Ga5AlN3P3 (P3m1) | WC | calculated energy gap between occupied and unoccupied states 0.000 eV
ordered Ge0.1Si0.9 (R3m, #160), phosphorus replacing silicon (site 9 of 9), 11.1% P | GFN1-xTB (tight binding) | calculated energy gap between occupied and unoccupied states 0.000 eV
HfZrGeSnO8 (I-4, #82), neutral hydrogen interstitial defect, 24-atom cell | r2SCAN | calculated energy gap between occupied and unoccupied states 1.969 eV
ZnCdMgO3 (P3m1, #156), chlorine replacing oxygen (site 5 of 6), 1 in 18 | PBE | calculated energy gap between occupied and unoccupied states 0.000 eV
InCuPI (I212121, #24) | PBEsol | calculated energy gap between occupied and unoccupied states 0.153 eV
Y2O3 (R-3c, #167), neutral hydrogen interstitial defect, 30-atom cell | HSE06@PBE | calculated energy gap between occupied and unoccupied states 2.627 eV | net spin magnetisation per cell 1 μ_B | largest single-site spin moment (m_max) 0.167 μ_B
Al2BAs3 (P3m1), neutral As-on-Al antisite (site 1 of 2), 24-atom cell | revPBE | calculated energy gap between occupied and unoccupied states 0.000 eV
SnMg4SiO8 (F-43m, #216), phosphorus replacing oxygen (next to 1 Si), 12.5% P | HSE06 | calculated energy gap between occupied and unoccupied states 0.000 eV | net spin magnetisation per cell 0.997 μ_B | largest single-site spin moment (m_max) 0.383 μ_B
ordered MgSe0.5Te0.5 (Pmn21, #31), neutral magnesium vacancy (next to 1 Se and 3 Te), 32-atom cell | HSE06 | calculated energy gap between occupied and unoccupied states 1.377 eV
NbCoSn (I-4m2), Pt substituting for Co, under -1.5% of biaxial strain in the (001) plane, 1 in 8 | PBE | calculated energy gap between occupied and unoccupied states 0.000 eV
MoWSe2Te2 (P-6m2, #187), neutral tungsten vacancy, 24-atom cell | LDA (remark: doubtful: the moment doesn't fit the electron count, so bands are partly filled on this k-mesh) | calculated energy gap between occupied and unoccupied states 0.000 eV
AlGa2InSb4 (Pmm2, #25), tellurium replacing antimony (next to 2 Ga and 2 In), 1 in 16 | optB88-vdW | calculated energy gap between occupied and unoccupied states 0.000 eV
InGaSeTe (R3m) | optB88-vdW | calculated energy gap between occupied and unoccupied states 0.118 eV
MgF2 (P3121, #152), oxygen replacing fluorine, 5.56% O | HSE06@PBE | calculated energy gap between occupied and unoccupied states 3.874 eV | net spin magnetisation per cell 1 μ_B | largest single-site spin moment (m_max) 0.520 μ_B
Sn4S5Se2Te (Cm, #8), arsenic replacing selenium, 1 in 4 | LDA | calculated energy gap between occupied and unoccupied states 0.000 eV
NiRuSi2 (Pmn21, #31), aluminum replacing silicon (site 2 of 2), 25% Al | PBE | calculated energy gap between occupied and unoccupied states 0.000 eV